First-principles data

[LAK on r2SCAN geometries] am-InGaZnO4, O atom (neighbours Ga at 1.78 Å (which has 3 O), Zn at 1.94 Å (5 O), Zn at 2.05 Å (6 O); 2.83 Å from the defect) at an O vacancy (charge +1; the missing O was bonded to 1 In, 1 Ga and 2 Zn; nearest metals Ga at 1.9 Å, Zn at 2.2 Å, Zn at 2.3 Å, In at 2.5 Å and Zn at 3.3 Å) (remark: not checked against measurements; a learned potential made the glass; it may ionize in a larger cell; this form is never the stable one in HSE06): ¹⁷O isotropic hyperfine coupling constant = -46.0 MHz, ¹⁷O HFC tensor principal value of least magnitude = -36.3 MHz, ¹⁷O hyperfine principal value (intermediate in magnitude) = -36.6 MHz, ¹⁷O HFC tensor principal value of greatest magnitude = -65.2 MHz
[HSE06 on r2SCAN geometries] amorphous Ga-Zn oxide (Ga:Zn = 1:1), O atom (neighbours Ga at 1.85 Å (which has 3 O), Ga at 1.89 Å (4 O), Zn at 1.93 Å (4 O); 3.13 Å from the defect) at an O vacancy (charge +1; the missing O was bonded to 2 Ga and 1 Zn; nearest metals Ga at 1.9 Å, Ga at 1.9 Å, Ga at 3.5 Å, Ga at 3.6 Å and Zn at 3.6 Å) (remark: not checked against measurements; a learned potential made the glass; the structure isn't a minimum in HSE06; this form is never the stable one in HSE06): ¹⁷O isotropic hyperfine coupling constant = -40.3 MHz, ¹⁷O HFC tensor principal value of least magnitude = -28.6 MHz, ¹⁷O hyperfine principal value (intermediate in magnitude) = -28.8 MHz, ¹⁷O HFC tensor principal value of greatest magnitude = -63.4 MHz
[HSE06 on r2SCAN geometries] gallium zinc oxide (amorphous, 2 Ga per 1 Zn), O atom (neighbours Ga at 1.82 Å (which has 4 O), Ga at 1.90 Å (3 O), Ga at 1.90 Å (4 O); 2.93 Å from the defect) at an O vacancy holding one H (charge 0; as H on metal; the missing O was bonded to 3 Ga; nearest metals Ga at 1.6 Å, Ga at 1.9 Å, Ga at 2.1 Å, Ga at 3.6 Å and Ga at 3.6 Å) (remark: not checked against measurements; a learned potential made the glass; this form is never the stable one in HSE06): ¹⁷O isotropic hyperfine coupling constant = -92.0 MHz, ¹⁷O HFC tensor principal value of least magnitude = -76.0 MHz, ¹⁷O hyperfine principal value (intermediate in magnitude) = -76.0 MHz, ¹⁷O HFC tensor principal value of greatest magnitude = -123 MHz
[LAK on r2SCAN geometries] amorphous 1:3:6 indium-gallium-zinc oxide, O atom (neighbours Ga at 1.88 Å (which has 4 O), Zn at 1.93 Å (4 O), Zn at 1.95 Å (4 O), In at 2.63 Å (4 O); 3.05 Å from the defect) at an O vacancy (charge +1; the missing O was bonded to 1 In and 2 Zn; nearest metals In at 2.0 Å, Zn at 2.5 Å, Zn at 2.9 Å, Zn at 2.9 Å and Zn at 3.0 Å) (remark: not checked against measurements; a learned potential made the glass; it may ionize in a larger cell; this form is never the stable one in HSE06): ¹⁷O isotropic hyperfine coupling constant = -69.2 MHz, ¹⁷O HFC tensor principal value of least magnitude = -61.7 MHz, ¹⁷O hyperfine principal value (intermediate in magnitude) = -62.0 MHz, ¹⁷O HFC tensor principal value of greatest magnitude = -83.8 MHz
[HSE06 on r2SCAN geometries] amorphous In-Ga-Zn oxide (In:Ga:Zn = 1:2:1), O atom (neighbours Zn at 2.10 Å (which has 4 O), In at 2.13 Å (6 O), In at 2.17 Å (4 O), In at 2.18 Å (6 O); 3.39 Å from the defect) at an O vacancy (charge +1; the missing O was bonded to 1 In and 2 Zn; nearest metals Zn at 1.8 Å, In at 1.8 Å, Zn at 1.9 Å, Ga at 3.5 Å and Ga at 3.7 Å) (remark: not checked against measurements; a learned potential made the glass; this form is never the stable one in HSE06): ¹⁷O isotropic hyperfine coupling constant = -68.9 MHz, ¹⁷O HFC tensor principal value of least magnitude = -57.9 MHz, ¹⁷O hyperfine principal value (intermediate in magnitude) = -58.2 MHz, ¹⁷O HFC tensor principal value of greatest magnitude = -90.7 MHz
[DFT (r2SCAN)] gallium zinc oxide (amorphous, 5 Ga per 1 Zn), O atom (neighbours Ga at 1.90 Å (which has 4 O), Ga at 1.90 Å (3 O), Ga at 2.01 Å (5 O); 2.61 Å from the defect) at an O vacancy (charge +1; the missing O was bonded to 1 Ga and 2 Zn; nearest metals Ga at 1.9 Å, Zn at 2.3 Å, Zn at 2.5 Å, Ga at 3.3 Å and Ga at 3.5 Å) (remark: not checked against measurements; a learned potential made the glass; this form is never the stable one in HSE06): ¹⁷O isotropic hyperfine coupling constant = -72.3 MHz, ¹⁷O HFC tensor principal value of least magnitude = -60.1 MHz, ¹⁷O hyperfine principal value (intermediate in magnitude) = -60.5 MHz, ¹⁷O HFC tensor principal value of greatest magnitude = -96.3 MHz
[DFT (r2SCAN)] gallium zinc oxide (amorphous, 1 Ga per 5 Zn), O atom (neighbours Ga at 1.86 Å (which has 3 O), Zn at 2.02 Å (4 O), Zn at 2.07 Å (4 O), Zn at 2.10 Å (4 O); 2.69 Å from the defect) at an O vacancy (charge +1; the missing O was bonded to 2 Ga and 1 Zn; nearest metals Ga at 1.8 Å, Ga at 2.0 Å, Zn at 2.6 Å, Zn at 3.0 Å and Zn at 3.4 Å) (remark: not checked against measurements; a learned potential made the glass; this form is never the stable one in HSE06): ¹⁷O isotropic hyperfine coupling constant = -32.1 MHz, ¹⁷O HFC tensor principal value of least magnitude = -22.4 MHz, ¹⁷O hyperfine principal value (intermediate in magnitude) = -22.4 MHz, ¹⁷O HFC tensor principal value of greatest magnitude = -51.3 MHz